Calculations on SrThBr6 (R-3) with r²SCAN0 yield a calculated band gap Eg of 6.65 eV.